SrMg₂Sb₂ [P3̄m1, no. 164], temp. 600 K by r2SCAN+rVV10 => median free path (heat carriers) 21 nm, median speed (heat carriers) 2.1 km/s, median lifetime (heat carriers) 9.9 ps
BaSrZnP2 [Cmc21] by r2SCAN => mean static permittivity 17.2, mean polar phonon 31 meV, mean phonon 20 meV